r2SCAN meta-GGA gives cubic Sr₇Ga₄Al₆Ge₃₆ (P23) a bulk modulus of 62 GPa.
r²SCAN+rVV10 gives triclinic Na₂N₂O₃ (P1̄) a net moment of 0.00 μB/atom.
r2SCAN meta-GGA predicts that orthorhombic CoIrSb₆ (Pccm) has a net moment of 0.00 μB/atom.
r2SCAN meta-GGA predicts that L12 TiPt₃ (Pm3̄m) has a net moment of 0.00 μB/atom.